First-principles data

Task: estimate the HISS+SOC result for a (010) slab of monoclinic rubidium gold oxide (Rb4Au2O) (space group C2/m) (4.3 Å film).
Answer: ionization energy 3.07 eV

Q: What does r²SCAN give for the (010) surface of CaH2F4 (space group Fddd) (10.1 Å film)?
A: The ionization energy is 9.13 eV.